First-principles data

α-cristobalite SiO2 (101) with silanol number α_OH = 4.9 nm⁻² (single silanols), Si atom (in C2H8NOSi; bonded to H, O and N, and to O of the surface) of the adsorbed product of the step O-SiH(NMe2)2* + H2O → O-SiH(NMe2)(OH)* + HNMe2 (earlier: SiH(NMe2)3 binds at O-H and loses NMe2 as HNMe2), at a coverage of 0.61/nm²
functional: r2SCAN ΔSCF on r2SCAN+rVV10 geometries
remark: not checked against measurements; the product may have lower forms
core-level Si 2p3/2 binding-energy shift (relative to Si bonded to H and 3 N in gaseous SiH(NMe2)3): 1.41 eV
initial-state part of the Si 2p3/2 shift (relative to Si bonded to H and 3 N in gaseous SiH(NMe2)3): 1.57 eV
final-state (screening) part of the Si 2p3/2 shift (relative to Si bonded to H and 3 N in gaseous SiH(NMe2)3): -0.16 eV

β-silicon nitride in No. 176, S incorporated on the N sublattice (S_N), N position 2c on the triad axis, defect charge +1, n_defect = 1 × 10²⁰ cm⁻³, carrier–phonon scattering omitted, orientation-averaged
functional: r2SCAN + T-matrix and Boltzmann transport
remark: this method missed its lab check on dopants that give free carriers; this method makes the pure crystal's conductivity far too high
κ_L (300 K, defect mass perturbation only): 168 W/(m K)

the gas-phase reaction Rh(EtCp)(chd) + NH3 → Rh(NH2)(chd) + EtCpH, chd: 1,3-cyclohexadiene
functional: PBE0-D3(BJ)
magnitude of the imaginary vibrational frequency at the first-order saddle point: 463 cm-1
length of the N-H bond being cleaved at the first-order saddle point: 1.608 Å
length of the Rh-C bond being cleaved at the first-order saddle point: 3.121 Å
forming C-H bond length in the transition state: 1.198 Å
forming Rh-N bond length in the transition state: 2.049 Å

reaction SiH3Cl* → SiH3* + Cl* on Si-terminated C54-TiSi2(111) precovered with 10.3 Cl per nm², 1.36 nm² surface supercell
functional: rev-vdW-DF2
remark: this method missed its lab check on clean surfaces' barriers; the layer has a lower arrangement that the search missed; the barrier may be too high, as the path starts above the reactants' lowest state; the surface itself rearranges; counts from the reactant's rearranged layer; the top may be too high, as its layer is in a higher form than the reactant's; may include a further rebuilding of the surface
transition-state energy referenced to the vapor-phase reactant: 2.01 eV

full-Heusler HfNi2Sn in No. 225
functional: PBEsol + Boltzmann transport with electron-phonon scattering
remark: the same calculation in r2SCAN missed its lab check
phonon-limited electrical resistivity at 295 K: 38.1 micro-ohm cm
electron mean free path at 295 K, ρλ/ρ_ph: 3.48 nm

isolated neutral Ni–Hg atom pair, lowest state found, impact parameter b = 0, vs. E_cm
functional: scalar-relativistic ωB97M-V
remark: not checked against measurements
closest-approach distance at 1000 eV: 0.661 Å
closest-approach distance at 3000 eV: 0.4858 Å

gas-phase reaction ZnF2 + H2O → ZnF(OH) + HF
functional: CCSD(T)//PBE0-D3(BJ)
remark: not checked against measurements; the saddle lies below the separated products; the reactants first form a complex; the barrier from the reactants' complex may be much higher
ΔH‡ (298 K), one step, relative to separated reactants: -21.4 kJ/mol

gas-phase reaction Hf(CH3O)(MeCp)2(CH3) + C6H5OH → Hf(OC6H5)(MeCp)2(CH3) + CH3OH, second reactant: a molecular model of a phenolic hydroxyl; surface modeled: an oxidised carbon mask, or a resist
functional: ωB97X-D3(BJ)
activation entropy at 298 K and 1 bar relative to the separated reactants on the singlet surface: -206.6 J/(mol K)
zero-point energy correction to the activation enthalpy from separated reactants (singlet pathway): -2.2 kJ/mol

gas-phase dissociation InH2(NHtBu) → InH(NHtBu) + H
functional: CCSD(T)//ωB97X-D3(BJ)
remark: not checked against measurements
0 K bond dissociation energy: 3.06 eV

conversion of [Ca(H2O)9]²⁺ to dissolved [Ca(C4H4O6)(H2O)5] in water with uptake of one C4H4O6²⁻ and loss of 4 H2O, ligand, in any protonation state: L-tartrate
functional: LC-ωPBE-D3(BJ)/SMD//B3LYP-D4 with no outer waters
remark: the same calculation in ωB97M-V/SMD missed its lab check; the method's mean absolute error on like measurements is 8.8 log units
common logarithm of the equilibrium binding constant at 25 °C: 11.7

anatase-type TiO2 containing 1 oxygen vacancy and 1 Ti-site Ba for every 12 formula units, space group P1, fully optimized lattice, most stable atomic arrangement found, axes referred to ideal anatase with a ≤ b
functional: LDA
remark: not checked against measurements; the anatase cell is partly reconstructed; includes local shifts around the defects
average Ti polar off-centering along a: 0.057 Å
site-averaged Ti polar displacement δ_b: 0.002 Å
mean polar off-centring of titanium along the c axis: 0.041 Å

gaseous Rh(MeCp)(cod), name: (1,5-cyclooctadiene)(methylcyclopentadienyl)rhodium
functional: ωB97X-D3(BJ)
Hirshfeld atomic charge of Rh: 0.35 e
net charge on the methylcyclopentadienyl ligand from Hirshfeld population analysis: -0.12 e
Hirshfeld charge on the 1,5-cyclooctadiene ligand: -0.23 e

rutile-phase TiO2 doped substitutionally with 1 Sr in place of Ti and interstitially with 2 H per 8 formula units, minimum-energy configuration among those examined, no residual stress, sp. gr. Cm
functional: HSE06 on r2SCAN+rVV10 geometries
remark: not checked against measurements; the rutile cell is partly reconstructed
computed bandgap: 4.19 eV

amorphous mixed oxide of indium, gallium and zinc in the atomic proportions 4:1:1, O atom (bonded to 3 In and 1 Ga; 2.64 Å from the defect) at interstitial H (charge -1; as a hydroxyl; nearest metals Zn at 2.3 Å, Ga at 2.5 Å, In at 2.5 Å, Zn at 2.7 Å and Ga at 2.8 Å)
functional: LAK on r2SCAN geometries
remark: such values missed their lab check; a learned potential made the glass; it may ionize in a larger cell; metals trap two of the electrons, and in HSE06 such forms are almost never as stable as charge +1
¹⁷O C_Q: -2.66 MHz

an isolated pair of neutral Rb and W atoms, lowest electronic state found, head-on collision, by centre-of-mass energy
functional: scalar-relativistic MP2
remark: not checked against measurements; lacks spin-orbit coupling, which matters here; less sure, as one determinant describes the pair poorly
closest-approach distance at 1 eV: 2.327 Å

gaseous [VH4]2
functional: ωB97M-V//PBE0-D3(BJ)
remark: a species has a lower, rearranged form
multiplicity (2S + 1) of the ground state: 3

Si-terminated NbSi2(10-12) with one Nb atom 1.2 Å below the surface replaced by S, relaxed S position: off-site
functional: rev-vdW-DF2
remark: this method missed its lab check on pure metals; metastable, as the impurity lies lower away from the site
substitution energy of S for Nb (S referenced to gas-phase H2S minus H2, Nb to solid Nb): 1.36 eV
impurity segregation energy, E(this site) − E(same site type 4.1 Å deep): -2.40 eV

gas-phase EI fragmentation pathway H2Se + e⁻ → SeH + H⁺ + 2e⁻
functional: ωB97M-V//ωB97X-D3(BJ)
remark: not checked against measurements
thermochemical reaction threshold ΔE(0 K): 16.71 eV

Si44N62H26 model of a-SiN:H with 20% hydrogen content, reaction Si-H + H2 → Si-H + H2 of one molecule with one Si-H bond, at one 1.45 Å bond picked as typical, with the attacked Si bonded to 1 H and 3 N, and the leaving H to 1 Si, in the product
functional: r2SCAN+rVV10
remark: the glass is a bond-switching model
Si(attacked)–H(attacking, from the molecule) distance: 1.45 Å

O vacancy next to 2 N incorporated in place of 2 O near the interface of an amorphous SiO2 film on amorphous InGaZnO4 in model 2, 0.5 Å from interface 2 on the amorphous InGaZnO4 side
functional: HISS
remark: one site in one model; a metastable level in HSE06; the glass itself may hold the carrier; the defect moves or rebonds away from this site; includes a wider rearrangement of the stack; the same calculation in HSE06 missed its lab check
thermodynamic transition level ε(-1/-2) relative to the valence band maximum of amorphous InGaZnO4: 2.62 eV

O_i defect in amorphous In-Ga oxide, cation ratio In:Ga = 2:1, at a site where it rests at charge 0 as a peroxide ion, with O bonded to Ga at 1.96 Å, Ga at 2.23 Å, and O bonded to Ga at 1.96 Å, In at 2.28 Å, Fermi level at the conduction band minimum, against ½O2
functional: HSE06 (relaxed in HSE06)
remark: a learned potential made the glass; not checked against measurements, and a related check on crystals missed; one site in one model
defect formation energy E^f[X^q] for q = 0: 1.20 eV
defect formation energy E^f[X^q] for q = -1: 0.69 eV
defect formation energy E^f[X^q] for q = -2: -0.34 eV

SiO2 on strained Si0.75Ge0.25(001), lattice-matched in-plane to Si, Si dangling bond (backed by two Si and one Ge, a centre of the Pb family) near the interface, 0.9 Å into the Si0.75Ge0.25 from interface 1, total charge 0, reaction: Si• + HF → Si-F + H
functional: r2SCAN+rVV10
remark: one path at one site in one model; the released atom ends up bonded, not free; not checked against measurements
initial-state energy relative to the isolated neutral dangling bond and gas-phase HF: -0.51 eV
TS energy referenced to the separated reactants, neutral dangling bond and gas-phase HF: 0.93 eV
ΔE_rxn (separated reactants → separated products): 0.18 eV

H atom adsorbed on Ru(0001) at an O precoverage of 9.8 nm⁻², 1.02 nm² surface supercell
functional: r2SCAN+rVV10//rev-vdW-DF2
remark: the same calculation in rev-vdW-DF2 missed its lab check on clean surfaces
ΔE_f (vs. H2(g)): -0.30 eV
change in adsorbate binding energy from the clean surface (positive = weakened, negative = strengthened): 0.42 eV

W2CoB2 in Immm, averaged over orientations, single crystal with fully diffuse surfaces
functional: r2SCAN + SOC + a Boltzmann size-effect model
remark: not checked against measurements; its bulk resistivity comes from a calculation that missed its lab check
electrical resistivity at T = 295 K for a square cross-section interconnect line with 5 nm width: 44.2 micro-ohm cm
electrical resistivity at T = 295 K for a square cross-section interconnect line with 10 nm width: 32.4 micro-ohm cm
electrical resistivity at T = 295 K for a square cross-section interconnect line with 20 nm width: 26.6 micro-ohm cm
electrical resistivity at T = 295 K for a square cross-section interconnect line with 50 nm width: 23.3 micro-ohm cm

zinc blende Ge0.5Si0.5, O interstitial defect (O_i), modeled as ordered, uncharged defect
functional: HSE06
remark: from a small supercell, whose images affect the defect strongly; rough, as an atom is too loosely held to be harmonic
radial force constant of the shortest O–Si pair: 29.8 eV/Å²
radial force constant of the shortest O–Ge pair: 19.4 eV/Å²
bond-stretching force constant between oxygen and its 2nd closest germanium atom: 1.6 eV/Å²
bond-stretching force constant between oxygen and its 2nd closest silicon atom: 1.1 eV/Å²
spring constant for stretching between oxygen and the 3rd closest silicon atom: 1.0 eV/Å²

amorphous InGaZnO4 (cooled at 270 K/ps), O atom (bonded to 2 In and 1 Ga; 3.25 Å from the defect) at an O vacancy (charge +2; the missing O was bonded to 3 In and 1 Ga; nearest metals In at 2.2 Å, In at 2.3 Å, Ga at 2.3 Å, In at 2.7 Å and In at 3.4 Å)
functional: LAK on r2SCAN geometries
remark: such values missed their lab check; a learned potential made the glass; the structure isn't a minimum in HSE06; the sign means little, as η is near 1
¹⁷O C_Q: 3.38 MHz

organosilicate glass (SiCOH) with CH3/Si = 1/3 (Si30C10O55H30 model), reaction Si-O + H2O → Si-OH + H-O of one molecule with one Si-O bond, pre-reaction complex at a representative 1.6 Å Si–O bond, attacked Si coordinated by 4 O, leaving O by 2 Si at 164° to that bond
functional: r2SCAN+rVV10
remark: the glass is a bond-switching model
atoms-in-molecules (AIM) charge on the Si undergoing attack: 3.28 e
partial charge (Bader) on the leaving O: -1.64 e
Bader charge on the O atom of the molecule: -1.26 e
Bader effective charge of the H atom that undergoes transfer: 0.64 e

gas-phase dissociative ionization e⁻ + GaMe(nBu) → GaMe⁺ + nBu + 2 e⁻
functional: CCSD(T)//ωB97X-D3(BJ)
remark: not checked against measurements
thermochemical reaction threshold ΔE(0 K): 9.12 eV

gaseous SiMe3(vinyl)⁺, doublet, cation of: vinyltrimethylsilane
functional: ωB97X-D3(BJ)
maximum Hirshfeld α − β electron population of any one Me ligand: 0.20
Hirshfeld spin population on the ethenyl ligand: 0.72

clean Si(001)-(2×1) surface, ε_xx = ε_yy = −3.0%, reaction Ge2H6(g) → GeH3* + GeH3* (dissociative adsorption; the two halves go to facing atoms of two dimer rows) at whichever two nearby dimer atoms give the lowest path (bare Si and bare Si), surface cell area 2.22 nm²
functional: HSE06-D3(BJ)//r2SCAN+rVV10
remark: not checked against measurements; a state with two lone dangling bonds may have a lower, spin-polarized form
reaction energy ΔE, separated reactants → product: -2.19 eV

the reaction CH3N* → CH2N* + H* on Si-terminated tetragonal WSi2(112)
functional: optB88-vdW//rev-vdW-DF2
remark: not checked against measurements
reaction energy with each species adsorbed separately: 0.05 eV

reaction cyclo[CCHCHCHCHCH]* → cyclo[CCCHCHCHCH]* + H* on Si-terminated TiSi(210) (axes b < c < a)
functional: rev-vdW-DF2
remark: not checked against measurements
reaction energy with each species adsorbed separately: 0.36 eV